DFT results

compound & symmetry & functional & result \\
\hline
Na2BaSnCl6 & R3 & TASK & electron effective mass m* 2.39 m_e \\
SrPd2Al3 & P6/mmm, No. 191 & AM05 & atomic volume 18.5 Å³ per atom \\